Computed values

Calculations on Ti8Au2C3N3 [P-3m1] with DFT (r2SCAN) yield a nearest neighbours (Ti–C) of 2.06 Å, a nearest neighbours (Ti–N) of 2.08 Å and a nearest neighbours (Ti–Au) of 2.85 Å.

With DFT (r2SCAN), we obtain for MnCo<sub>3</sub>B<sub>4</sub> [Pm] an electrons per atom (filled shells, Mn 3d) of 5.8, a band centre from the Fermi level (filled shells, Mn 3d) of -2.76 eV, an electrons per atom (filled shells, Co 3d) of 7.8, a band centre from the Fermi level (filled shells, Co 3d) of -2.38 eV, an electrons per atom (filled shells, B 2p) of 2.7 and a band centre from the Fermi level (filled shells, B 2p) of -5.65 eV.

With DFT (r2SCAN), we obtain for Gd2Cu(SeO3)4 [P21/c] a nearest neighbours (Se–O) of 1.68 Å, a nearest neighbours (Cu–O) of 1.91 Å and a nearest neighbours (Gd–O) of 2.39 Å.

Calculations on ZrTi<sub>2</sub>NiPd<sub>3</sub>As<sub>4</sub> [Pm] with DFT (r2SCAN) yield a mean Bader basin volume (Zr) of 13.4 Å³, a mean Bader basin volume (Ti) of 10.7 Å³, a mean Bader basin volume (Ni) of 12.8 Å³, a mean Bader basin volume (Pd) of 18.1 Å³ and a mean Bader basin volume (As) of 20.5 Å³.

With r²SCAN+rVV10, we obtain for LaMgTe<sub>2</sub> [Amm2] a mean Bader charge (La) of 1.53 e, a mean Bader charge (Mg) of 1.33 e and a mean Bader charge (Te) of -1.43 e.

With DFT (r2SCAN), we obtain for Ag<sub>3</sub>Zn<sub>2</sub>Ga<sub>2</sub> [C2/m] a mean Bader basin volume (Ag) of 17.7 Å³, a mean Bader basin volume (Zn) of 14.2 Å³ and a mean Bader basin volume (Ga) of 16.1 Å³.

With DFT (r2SCAN), we obtain for MgIr<sub>2</sub>B<sub>2</sub> [Fddd] (remark: metallic, and in good metals electrons carry most of the heat) a bulk over shear modulus of 3.36, a longitudinal sound speed of 5.00 km/s, a transverse sound speed of 2.31 km/s, a mean sound speed of 2.60 km/s, a Debye temperature of 324 K and a minimum lattice thermal conductivity of 0.94 W/(m K).

Experimentally, MnTe (NiAs type, P63/mmc) has an ordered moment of 5 μB (for Mn). With r²SCAN+rVV10, we obtain for MnTe [Pnma] a largest spin moment within a sphere of 4.28 μB and a best other order less best altermagnet of -76 meV per magnetic atom.